r2SCAN meta-GGA predicts that Ba on C's site in 3C-SiC (F-43m) has a Bader charge of the Ba atom (defect charge +4) of 1.33 e, a Bader charge of the Ba atom (defect charge +3) of 1.31 e, a Bader charge of the Ba atom (defect charge +2) of 1.29 e and a Bader charge of the Ba atom (defect charge +1) of 1.27 e.
r2SCAN meta-GGA predicts that a substitutional Ba impurity at the Mg site in cubic MgO (No. 225) has a Bader charge of the Ba atom (defect charge 0) of 1.33 e.